Computed values

Calculations on HfWSn (I4/mmm, No. 139) with PBEsol yield an electronic density of states near the Fermi level (within about 0.2 eV) of 0.528 states/eV per atom, an elastic stiffness coefficient c11 of 138.4 GPa, an elastic stiffness coefficient c12 of 149.8 GPa, an elastic stiffness coefficient c13 of 106.2 GPa, an elastic stiffness coefficient c33 of 300.2 GPa and an elastic stiffness coefficient c44 of 23.62 GPa.
Calculations on Cs4TeSe (P4/mmm, No. 123) with PET-OMAD-S (machine-learned potential) yield a modulus of rigidity (Hill average) of 4.04 GPa, a VRH Young's modulus of 10.92 GPa, an elastic stiffness coefficient c11 of 17.03 GPa, an elastic stiffness coefficient c12 of 11.03 GPa, an elastic stiffness coefficient c13 of 8.49 GPa and an elastic stiffness coefficient c33 of 20.05 GPa.
With WC, we obtain for ScNi4In (F-43m, No. 216) an E_f of -0.45 eV atom⁻¹.
With LDA, we obtain for Zr4InB2Se (P-6m2, No. 187) (on the lattice of Zr4InC2Se) an electronic density of states near the Fermi level (within about 0.2 eV) of 0.539 states/eV per atom.